Compound & Space group & System & Functional & Remark & E_vac − E_CBM [eV] \\
\hline
CaAuP(112̄0) surface & No. 194 & d_slab = 6.3 Å & AM05 & - & 3.78 \\
Na₄HgP₂(112̄0) surface & No. 166 & d_slab = 12.4 Å & HSE06@PBE & - & 2.66 \\
ordered SnS₁.₆Se₀.₄ & No. 12 & nanosheet, 1L nanosheet & r2SCAN+D3(BJ)-ATM & - & 5.17 \\
TeSe₂ & - & nanosheet & DFT-HSE06 & doubtful: the cell's symmetry or starting geometry may have kept it from a lower structure & 3.65 \\
Al2PN & Cm & (010) surface, 15.6 Å film & HSE06@PBE & - & 2.82 \\
Ba₂CdB₂O₆ & - & film with its surfaces parallel to the (100) planes, thickness: approx. 8 Å & DFT-PBEsol & - & 1.61 \\
Mo₃S₂SeTe₃ & No. 8 & nanosheet, N = 2 layers & DFT (LDA) & doubtful & 4.72 \\
Ba₂SrS₃(101̄0) surface & No. 164 & d_slab = 3.8 Å & AM05 & - & 1.33 \\
CdZn₄Se₂Te₃(112̄0) surface & No. 160 & d_slab = 8.4 Å & DFT-HSE06 & - & 3.43 \\
InHBr(001) surface & No. 12 & d_slab = 13.4 Å & DFT-r2SCAN & - & 2.80 \\
In₃GaP₃Sb(010) surface & No. 38 & d_slab = 20.9 Å & DFT-r2SCAN & - & 4.25 \\
ordered Sb₂Se₀.₅Te₂.₅ & - & neutral Te vacancy (site 2 of 3) in a sheet, 20-atom simulation cell & DFT-PBEsol & doubtful & 4.39 \\
Cu2MoSe4 & - & W substituting for Mo in a sheet, 1 in 4 & DFT-r2SCAN & - & 4.31 \\
RhPoBr & No. 12 & nanosheet, N = 3 layers & rVV10 & - & 4.43 \\
MgSO₄(100) surface & No. 82 & d_slab = 10.4 Å & DFT-PBEsol & - & 3.29 \\
NbMnIrAl & F-43m & (110) surface, 10.7 Å film & DFT-HSE06 & doubtful & 4.55 \\
In₂Ga₂PSb₃(112̄0) surface & No. 156 & d_slab = 8.7 Å & EV93 & - & 3.32 \\
ordered GaSe₀.₅S₀.₅ & - & nanosheet & DFT-r2SCAN & - & 3.55 \\
ordered Sb₂Se₁.₅Te₁.₅ & - & nanosheet & DFT-r2SCAN & doubtful & 4.57 \\
Ag₂HgI₄(101) surface & No. 121 & d_slab = 17.0 Å & HSE12s & - & 4.08 \\
HfTiSi₂O₈(001) surface & No. 71 & d_slab = 9.6 Å & DFT-PBEsol & - & 6.23 \\
InGa₂P₃(100) surface & No. 5 & d_slab = 5.9 Å & r2SCAN+D3(BJ)-ATM+SOC & - & 4.60 \\
Ba₄Bi₂O(100) surface & No. 107 & d_slab = 5.2 Å & PBEsol+D3(BJ) & - & 0.31 \\
Rb2CaZn2Se4 & C2/m & (010) surface, 4.1 Å film & DFT-PBEsol & - & 2.18 \\
ordered GaTe₀.₅Se₀.₅ & No. 12 & nanosheet, N = 2 layers & HSE12 & - & 3.65 \\
HgZn2S3 & Imm2 & (100) surface, 5.8 Å film & DFT-HSE06 & - & 3.70 \\
BaPdO₃(010) surface & No. 12 & d_slab = 11.3 Å & SCAN+rVV10 & - & 3.58 \\
ordered CdS₀.₇₅Te₀.₂₅(112̄0) surface & No. 160 & d_slab = 8.5 Å & DFT-PBEsol & - & 4.23 \\
Ge₂Bi₂Se₅(010) surface & No. 8 & d_slab = 11.5 Å & DFT-r2SCAN & - & 3.75 \\
LiLuTe₂(112̄0) surface & No. 166 & d_slab = 14.7 Å & HISS+SOC & - & 3.42 \\
ordered AlAs₀.₆Sb₀.₄(112̄0) surface & No. 160 & d_slab = 8.3 Å & DFT-HSE06 & - & 4.03 \\
Sr₂SeBr₂ & - & nanosheet & HSE03 & doubtful: the step to a band edge, which was taken from another method's bands, may not hold here & 3.16 \\